{"formula": "CH2NC(CH3)NC* + O* -> CHNC(CH3)NC* + OH* on Ru (0001)", "xc": "RPBE//rev-vdW-DF2", "remark": "not checked against measurements", "reaction energy at infinite separation of the adsorbed species [eV]": 0.42}
{"formula": "alpha-cristobalite SiO2(101) with 4.9 surface NH2 sites/nm²", "case": "reaction N-H* + SiMe3(NMe2) → N-SiMe3* + HNMe2 (SiMe3(NMe2) = (dimethylamino)trimethylsilane), A = 1.63 nm² per cell", "xc": "r2SCAN+rVV10", "remark": "not checked against measurements; the slab has a lower form; the surface is metastable, as it has a lower form", "final-state energy with products adsorbed, relative to reactants at infinite separation [eV]": -0.84, "reaction energy between isolated reactants and isolated products [eV]": -0.42, "E_des of the gaseous product [eV]": 0.42}
{"formula": "bare C54-phase TiSi2(001)", "case": "reaction Ru(cymene)(chd) → C16H21Ru* + H* (by C-H scission; Ru(cymene)(chd) = (1,3-cyclohexadiene)(p-cymene)ruthenium), A = 1.57 nm² per cell", "xc": "rev-vdW-DF2//r2SCAN+rVV10", "remark": "not checked against measurements; the slab has a lower form", "final-state energy with products adsorbed, relative to reactants at infinite separation [eV]": -3.09}
{"formula": "carbon-depositing step CCN* → CN* + C* on silicon-terminated NiSi2(111)", "xc": "rev-vdW-DF2", "remark": "not checked against measurements", "reaction energy at infinite separation of the adsorbed species [eV]": 1.17}
{"formula": "organosilicate glass (SiCOH) with one methyl group to each Si (modelled as Si22C22O33H66)", "case": "reaction Si-O + HCl → Si-Cl + H-O of one molecule with one Si-O bond, at one 1.63 Å bond picked as typical, with the attacked Si bonded to 3 O and 1 C, and the leaving O to 2 Si at an angle of 133° to the bond", "xc": "rev-vdW-DF2 on r2SCAN+rVV10 geometries", "remark": "the same calculation in r2SCAN+rVV10 missed its lab check on reaction energies; the glass is a bond-switching model", "energy of the product minus that of the free molecule plus the empty glass [eV]": 0.31}
{"formula": "bare W(110)", "case": "reaction [I]* + HfCl4 → Cl* + [I]HfCl3 at a full inhibitor layer of iodoethane (bound by EtI → C2H4* + I* + ½ H2; 2.7 per nm²), 1.48 nm² cell", "xc": "optB88-vdW//r2SCAN+rVV10", "remark": "not checked against measurements", "reaction energy between isolated reactants and isolated products [eV]": 0.79}
{"formula": "OSiO* dissociation to SiO* + O* on Si-terminated RhSi(011), a MnP-type structure indexed with b < a < c", "xc": "optB88-vdW//rev-vdW-DF2", "remark": "not checked against measurements", "reaction energy at infinite separation of the adsorbed species [eV]": 1.16}
{"formula": "the reaction CCCHCHCHCHCHO* → CCCHCHCHCHCO* + H* on Cu(111)", "xc": "optB88-vdW//rev-vdW-DF2", "remark": "not checked against measurements", "reaction energy at infinite separation of the adsorbed species [eV]": 0.51}
{"formula": "amorphous Al2O3 with 7.2×10¹⁴ OH/cm²", "case": "reaction O-H* + Mo(MeCp)(CO)2(NO) → O-Mo(CO)2(NO)* + MeCpH (Mo(MeCp)(CO)2(NO) = dicarbonyl(methylcyclopentadienyl)(nitrosyl)molybdenum) at a full inhibitor layer of acetic acid (bound by AcOH + OH* → C2H3O2* + H2O; 5.4 per nm²), less one molecule per cell,, A = 1.11 nm² per cell", "xc": "r2SCAN+rVV10", "remark": "not checked against measurements; one patch of a glass that a learned potential made; the reference layer relaxed to a lower form; the slab has a lower form", "final-state energy with products adsorbed, relative to reactants at infinite separation [eV]": 1.40, "reaction energy between isolated reactants and isolated products [eV]": 1.98}
{"formula": "formation of Al(N(CH3)2)2* and Cl* from Al(N(CH3)2)2Cl* on the RuAl(100) slab terminated by Al atoms", "xc": "optB88-vdW//rev-vdW-DF2", "remark": "this method puts whole depositions too far uphill", "reaction energy at infinite separation of the adsorbed species [eV]": 0.57}
{"formula": "dissociation of adsorbed SiBr3 into adsorbed SiBr2 and Br on Mo(110)", "xc": "RPBE//rev-vdW-DF2", "remark": "not checked against measurements", "reaction energy at infinite separation of the adsorbed species [eV]": -2.12}
{"formula": "reaction Ir(Me-amd)(CO)* → Ir(CO)* + Me-amd* on Ir(111)", "case": "Me-amd: N,N'-dimethylacetamidinate", "xc": "r2SCAN+rVV10//rev-vdW-DF2", "remark": "this method puts whole depositions too far uphill", "reaction energy at infinite separation of the adsorbed species [eV]": 0.24}
{"formula": "chlorine-covered silicon (001)-2×1 surface with its in-plane lattice parameter changed by +1.5%", "case": "reaction Ge (second layer) + Si (top layer) → Ge (top layer) + Si (second layer) (direct exchange between the top two layers; the two bonded atoms swap places directly, with no adatom or vacancy to help), A = 2.44 nm² per surface cell", "xc": "r2SCAN+rVV10", "remark": "not checked against measurements", "ΔE_rxn [eV]": 0.35}
{"formula": "elementary step C2H6* → C2H5* + H* on the Si-terminated (011) surface of PtSi (axes b < a < c)", "xc": "rev-vdW-DF2", "remark": "not checked against measurements", "reaction energy at infinite separation of the adsorbed species [eV]": -1.07}
{"formula": "splitting of chemisorbed CH3F into adsorbed CH3 and a fluorine adatom on Si-terminated Mo3Si(110)", "xc": "rev-vdW-DF2", "remark": "not checked against measurements", "reaction energy at infinite separation of the adsorbed species [eV]": -1.84}
{"formula": "hydroxylated (-111) surface of monoclinic ZrO2, with 4.5 bridging OH groups per nm²", "case": "reaction O-H* + Ru(dmbd)(CO)3 → O-Ru(CO)3(dmbd·H)* (Ru(dmbd)(CO)3 = tricarbonyl(2,3-dimethylbutadiene)ruthenium), A = 1.33 nm² per cell", "xc": "HSE06-D3(BJ)//r2SCAN+rVV10", "remark": "not checked against measurements", "energy change from isolated reactants to adsorbed products, surface annealed [eV]": -0.49}
{"formula": "the reaction AlHCl2* → AlCl2* + H* on Al-terminated Al3Ti(110)", "xc": "RPBE//rev-vdW-DF2", "remark": "this method puts whole depositions too far uphill", "reaction energy at infinite separation of the adsorbed species [eV]": 0.07}
{"formula": "TiN (100), bare", "case": "reaction HexSH → C6H13S* + H* (by S-H scission, on the surface's metal atoms; HexSH = hexanethiol), A = 1.16 nm² per cell", "xc": "optB88-vdW//r2SCAN+rVV10", "remark": "not checked against measurements", "energy change from isolated reactants to adsorbed products, surface annealed [eV]": -1.63}
{"formula": "CHCHCHCHC(a) → CHCHCHC(a) + CH(a), IrAl(110), Al/Ir termination", "xc": "optB88-vdW//rev-vdW-DF2", "remark": "not checked against measurements", "reaction energy at infinite separation of the adsorbed species [eV]": 0.34}
{"formula": "fluorinated β-phase Ga2O3(010) with 11.6 F per square nanometre", "case": "ligand transfer F* + Zn(C2H5)2 → C2H5* + ZnF(C2H5), which hands C2H5 to a top Ga atom (originally bonded to 3 F and 2 O), surface area of 1.37 nm² per cell", "xc": "r2SCAN+rVV10", "remark": "not checked against measurements; the product has a lower form; the surface is metastable, as it has a lower form", "ΔE (separated reactants → separated products) [eV]": 0.40, "desorption energy of the volatile product [eV]": 2.48}
{"formula": "surface reaction SiH2CH3* → CH3* + SiH2* on the Si termination of HfSi(210) indexed with b < c < a", "xc": "optB88-vdW//rev-vdW-DF2", "remark": "not checked against measurements", "reaction energy at infinite separation of the adsorbed species [eV]": 0.67}
{"formula": "H-loss step CH3CH2CH3* → CH3CH2CH2* + H* on the ScSi(010) slab (Sc/Si-terminated, bulk cell edges c < a < b)", "xc": "RPBE//rev-vdW-DF2", "remark": "not checked against measurements; the program warned about an electronic state", "reaction energy at infinite separation of the adsorbed species [eV]": 0.07}
{"formula": "dissociation of adsorbed HBr into adsorbed Br and H on Al-terminated Al3Ta(110)", "xc": "rev-vdW-DF2", "remark": "not checked against measurements", "reaction energy at infinite separation of the adsorbed species [eV]": -1.36}
{"formula": "dissociation of adsorbed AlH(CH3) into adsorbed Al(CH3) and H on the Al/Rh-terminated RhAl(110) surface", "xc": "r2SCAN+rVV10//rev-vdW-DF2", "remark": "this method puts whole depositions too far uphill; a bond is so stretched that an adsorbate may be little more than its pieces", "reaction energy at infinite separation of the adsorbed species [eV]": -0.06}